First-principles data

monoclinic CaHf₁₁Al₄N₄ (Cm) by PBEsol => DOS within ~0.4 eV of E_F 0.526 states/eV per atom